{"formula": "vacancy-compensated Ga-doped Hf0.5Zr0.5O2 (monoclinic, P21/c) with 6.25% Ga on cation sites and 1.56% vacancies on O sites", "case": "Hf15Zr15Ga2O63 SQS supercell, one configuration, matched to the polar phase's (001) plane at +2% biaxial strain, own lowest-energy orientation", "xc": "r²SCAN", "remark": "not checked against measurements", "mean static permittivity (at fixed strain)": 18.7, "static permittivity normal to the film (at fixed strain, with its long axis in the film's plane and its twofold axis in the film's plane)": 20.9, "mean optical permittivity": 4.62, "lowest principal static permittivity (at fixed strain)": 16.0, "middle principal static permittivity (at fixed strain)": 19.1, "highest principal static permittivity (at fixed strain)": 21.2}
{"formula": "As substituting for one Ir atom at a depth of 2.3 Å in Al/Ir-terminated IrAl(110)", "xc": "rev-vdW-DF2", "height of As above the clean surface's top atoms [Å]": -1.77, "displacement of As from the lattice site [Å]": 0.58, "distance from As to the nearest Ir [Å]": 2.57, "distance from As to the nearest Al [Å]": 2.68, "Bader charge of As [e]": -0.43, "largest displacement of a host atom [Å]": 0.47}
{"formula": "AlN(0001), with three F for every four top Al atoms", "case": "etch step *AlF2 + HCl(g) → *AlF2-Cl + H (on 1 N) (HCl splitting its H-Cl bond), 1.00 nm² slab cell", "xc": "HSE06-D3(BJ)//r2SCAN+rVV10", "remark": "not checked against measurements; a higher saddle may lie on the way; a lower path may exist; other bonds change too; the polar slab has an unscreened field; the product isn't quite the equation's; the saddle covers only a later part of the step; the saddle covers only part of the step", "reverse barrier [eV]": 0.88}
{"formula": "an isolated pair of neutral Te and La atoms", "case": "lowest electronic state found, relative to the separate atoms", "xc": "scalar-relativistic MP2", "remark": "not checked against measurements", "interaction energy (0.4 Å apart) [eV]": 7249.8, "interaction energy (0.45 Å apart) [eV]": 5185.4, "interaction energy (0.5 Å apart) [eV]": 3785.8, "interaction energy (0.6 Å apart) [eV]": 2072.6, "interaction energy (0.7 Å apart) [eV]": 1249.6, "interaction energy (0.8 Å apart) [eV]": 791.5}
{"formula": "HfSiO4", "sg": "I41/amd", "case": "vacancy of O next to a vacancy of O, charge +1, spin 1/2, about C2v symmetry, nucleus: Hf with 7 O at 2.03 to 2.25 Å, 3.67 Å from the atom with the most spin, mean of 2 alike", "xc": "HSE", "remark": "hardly checked against measurements for such a metal; the orbital term is left out, and may be large; the isotropic part lacks core polarization", "isotropic ¹⁷⁷Hf hyperfine coupling a [MHz]": 36.9, "axial ¹⁷⁷Hf hyperfine coupling b (A∥ = a + 2b) [MHz]": 4.95}
{"formula": "a-HfO2 slab with 6.7 surface OH per nm²", "case": "reaction O-H* + Hf(OtBu)4 → O-Hf(OtBu)3* + tBuOH (Hf(OtBu)4 = tetrakis(tert-butoxo)hafnium) at a full inhibitor layer of trimethoxy(propyl)silane (bound by Si(nPr)(OMe)3 + H* → SiC5H13O2* + CH4O; 2.5 per nm²), less one molecule per cell,, 1.19 nm² periodic slab, gas held at 10 Pa", "xc": "transition-state theory on optB88-vdW//r2SCAN+rVV10", "remark": "not checked against measurements; crowded by its periodic images; from a constrained structure, not a true saddle; one patch of a glass that a learned potential made; the top may be a constrained point on the way into the layer; with estimated vibrations", "Arrhenius activation energy of the reaction from the adsorbed state (250 °C) [eV]": 1.03, "log10 of the rate constant of the reaction from the adsorbed state in s⁻¹ (250 °C)": -1.2}
{"formula": "amorphous organosilicate dielectric (SiCOH) averaging 0.33 methyl groups per silicon atom (simulated as Si30C10O55H30)", "case": "one Cl2 molecule, energetically preferred site in one glass model, centered 2.6 Å from the nearest atom of the unperturbed network, closest approach Cl–H at 2.91 Å", "xc": "r2SCAN on r2SCAN+rVV10 geometries", "remark": "not checked against measurements; the glass is a bond-switching model", "solution energy (from the free gas, negative if bound) [eV]": -0.18}
{"formula": "periodic (111) heterostructure of alternating B1-phase MgO and BeO layers", "case": "2/1 periodicity in cation planes, stress-free cell, space group P1, pseudocubic frame with a ≤ b ≤ c", "xc": "GGA-PBEsol", "remark": "the same calculation in PBEsol on the r2SCAN+rVV10 structure missed its lab check; the rock-salt cell is probably only metastable; the rock-salt cell is far from its ideal form; functionals give different space groups", "optical permittivity along a": 3.13, "optical permittivity along b": 3.15, "optical permittivity along c": 3.14}
{"formula": "amorphous In-Ga-Zn-O (In:Ga:Zn = 10:1:1)", "case": "O atom (neighbours In at 2.08 Å (which has 6 O), In at 2.18 Å (6 O), In at 2.26 Å (6 O), In at 2.63 Å (5 O); 2.6 Å from the defect) at an O vacancy (charge 0; the missing O was bonded to 2 In and 1 Zn; nearest metals In at 1.7 Å, In at 1.9 Å, Zn at 2.1 Å, In at 3.4 Å and In at 3.5 Å)", "xc": "r²SCAN", "remark": "such values missed their lab check; a learned potential made the glass; it may ionize in a larger cell", "quadrupole coupling C_Q of ¹⁷O [MHz]": 1.10, "field-gradient asymmetry η": 0.34}
{"formula": "polar Pca2₁ Hf0.5Zr0.5O2 containing Gd on 6.25% of cation sites together with compensating O-site vacancies on 1.56% of O sites", "case": "(001)-oriented film at +1% biaxial strain, single Hf15Zr15Gd2O63 special quasirandom structure, lowest unconstrained polarization-switching path found for 32 formula units", "xc": "r2SCAN+rVV10", "remark": "the saddle is unconfirmed; 4f levels left out", "volume per cation site (at the transition state) [Å³]": 34.48, "calculated band gap (at the transition state) [eV]": 3.99}
{"formula": "wurtzite AlN with B on 16.7% of the cation sites and Y on 16.7% of the cation sites", "case": "stress-free, one quasi-random Al32B8Y8N48 cell", "xc": "HSE", "static permittivity perpendicular to c (at fixed strain)": 10.43, "static permittivity along c (at fixed strain)": 12.86}
{"formula": "gas-phase dissociative ionization e⁻ + SnCl4(py) → SnCl4 + pyridine⁺ + 2 e⁻", "case": "py: pyridine", "xc": "PBE0-D3(BJ)//ωB97X-D3(BJ)", "remark": "not checked against measurements", "thermochemical threshold energy at 0 K [eV]": 9.62}